Within r2SCAN, an In atom (bonded to 5 O; to 6 O without the defect; 3.43 Å from the defect) at an O vacancy holding two H (charge 0; as two H on metals; the missing O was bonded to 1 In, 1 Ga and 2 Zn; nearest metals Ga at 1.9 Å, Zn at 2.1 Å, Zn at 3.1 Å, In at 3.3 Å and In at 3.4 Å) in amorphous InGaZnO4 cooled from the melt at 270 K/ps (remark: not checked against measurements; a learned potential made the glass; includes a lasting rearrangement of the glass; with the core hole its sign may differ) is found to have an initial-state ΔBE(In 1s) vs. the In mean in the defect-free film of -0.02 eV and an initial-state In 1s core-level binding energy shift relative to the same atom in the defect-free structure of 0.03 eV.